Task: estimate the transition-state theory on ωB97M-V//r2SCAN+rVV10 result for the reaction C6H15OSi* + H* → C6H16OSi at a full inhibitor layer of butyl(dimethylamino)dimethylsilane (bound by SiMe2(nBu)(NMe2) + H* → SiC6H15* + C2H7N; 2.1 per nm²) on amorphous SiO2 surface bearing 4.1 OH groups per nm² (cell footprint 1.45 nm²) (remark: r2SCAN+rVV10 missed its lab check on layers' densities and losses; a higher saddle may lie on the way; an unconfirmed saddle; one patch of a glass that a learned potential made; the saddle covers only part of the step; the slab has a lower form; with estimated vibrations).
Answer: log10 of the net rate per site in s⁻¹, ignoring competing reactions (150 °C) -15.8, log10 of the net rate per site in s⁻¹, ignoring competing reactions (250 °C) -9.0, log10 of the net rate per site in s⁻¹, ignoring competing reactions (350 °C) -4.5 and log10 of the net rate per site in s⁻¹, ignoring competing reactions (450 °C) -1.4